PBE0-D3(BJ) predicts that the gas-phase reaction PMe2(SiH3) → PMe2 + SiH3 has a P-Si bond length to the leaving ligand in the reactant of 2.246 Å, a Σ(Wiberg-Mayer bond orders) to the leaving ligand of 0.99, a relaxed force constant of the cleaved bond, before cleavage of 191 N/m, a q_Bader(leaving ligand) in the reactant of 0.52 e and an electronic dissociation energy with fragments kept at their geometries in the reactant of 291 kJ mol⁻¹.